Calculated properties

At the r²SCAN level, orthorhombic CsAg$_{2}$PSe$_{3}$S (Ama2) shows a calculated density of 4.38 g cm⁻³ and an atomization energy per atom of 3.02 eV per atom.

According to r²SCAN, trigonal TaMoSi$_{2}$N$_{5}$ (P3m1) has a calculated density of 6.93 g cm⁻³, an energy above the lowest-energy combination of other phases of 66 meV per atom, an atomization energy per atom of 6.30 eV per atom and a total DOS at the Fermi energy of 0.05 per eV per atom.

According to r²SCAN+rVV10, cubic Ag$_{3}$TaTe$_{4}$ (P$\bar{4}$3m) has a calculated density of 6.55 g cm⁻³, an energy above the lowest-energy combination of other phases of -5 meV per atom and an atomization energy per atom of 3.67 eV per atom.

At the HSE level, triclinic CaY$_{15}$NiIn$_{15}$O$_{48}$ (P1) shows a calculated density of 6.39 g cm⁻³ and an energy above the lowest-energy combination of other phases of 70 meV per atom.

At the r²SCAN level, BiPdSe (P213) shows a calculated density of 9.55 g cm⁻³, an energy above the lowest-energy combination of other phases of -25 meV per atom, an atomization energy per atom of 3.37 eV per atom and a total DOS at the Fermi energy of 0.40 per eV per atom. In the lab, it shows a density of 9.86 g/cm³ (padmaite, calculated from X-ray cell).

According to r²SCAN+rVV10, BeGaAsTe (R3m) has a calculated density of 5.19 g cm⁻³, an energy above the lowest-energy combination of other phases of 14 meV per atom and an atomization energy per atom of 3.56 eV per atom.

According to r²SCAN, monoclinic Cs$_{2}$Sc$_{4}$O$_{7}$ (P2$_{1}$/c) has a calculated density of 4.59 g cm⁻³, an energy above the lowest-energy combination of other phases of 17 meV per atom and an atomization energy per atom of 6.14 eV per atom.

At the r²SCAN+D4 level, triclinic As$_{2}$Se$_{3}$ (P$\bar{1}$) shows a calculated density of 4.56 g cm⁻³ and an energy above the lowest-energy combination of other phases of 18 meV per atom. In experiments on As2Se3 (amorphous), the density is 4.62 g/cm³ (bulk glass).

According to r²SCAN, triclinic Sc$_{4}$Zr$_{5}$C$_{8}$ (P$\bar{1}$) has a calculated density of 5.11 g cm⁻³, an energy above the lowest-energy combination of other phases of 53 meV per atom, an atomization energy per atom of 7.01 eV per atom and a total DOS at the Fermi energy of 0.10 per eV per atom.

At the r²SCAN level, cubic Sm$_{3}$Al$_{3}$V$_{2}$O$_{12}$ (Ia$\bar{3}$d) shows a calculated density of 5.84 g cm⁻³ and an energy above the lowest-energy combination of other phases of 10 meV per atom.

At the r²SCAN level, Ba3Pd2 (P63/mmc) shows a calculated density of 5.77 g cm⁻³, an energy above the lowest-energy combination of other phases of 26 meV per atom, an atomization energy per atom of 3.34 eV per atom and a total DOS at the Fermi energy of 0.35 per eV per atom.

At the r²SCAN level, orthorhombic Co$_{3}$SbTe$_{2}$ (Cmcm) shows a calculated density of 8.31 g cm⁻³, an energy above the lowest-energy combination of other phases of 108 meV per atom, an atomization energy per atom of 3.57 eV per atom and a total DOS at the Fermi energy of 0.43 per eV per atom.